According to mBEEF, an In-on-Cd substitution (site 3 of 3) in CdHgTe2 (P3m1) (1/9 substitution) (remark: doubtful: it includes the strain energy of another functional's geometry) has a ΔE_sub of 0.56 eV. At the PBEsol+D3 level, a (11-20)-oriented surface of MgCu2Se2 (R-3m) (film thickness 15.7 Å) shows an ionization potential of 4.78 eV. According to HSE06, the (100) surface of Na2CdSiSe4 (I-4) (13.4 Å film) has a calculated energy band gap of 2.93 eV. According to r²SCAN, a Na-on-Ru substitution in RuAl2 (I4/mmm) (1/9 substitution) has an a-axis lattice constant of 3.142 angstrom, a c of 8.537 angstrom, an average of the 14 shortest interatomic distances from the doping site of 2.835 angstrom and a ΔV/V (per-atom volumes) of 2.404 %.